Simulation summary

a-InGaZnO4 (cooling rate 270 K/ps), O atom (bonded to 1 In and 2 Ga; 3.27 Å from the defect) at an O vacancy (charge 0; the missing O was bonded to 2 In and 2 Zn; nearest metals Zn at 1.5 Å, Zn at 1.9 Å, In at 1.9 Å, In at 2.4 Å and Ga at 3.5 Å) by HSE06 on r2SCAN geometries (remark: such values missed their lab check; a learned potential made the glass) → C_Q (e²qQ/h) of ¹⁷O 4.32 MHz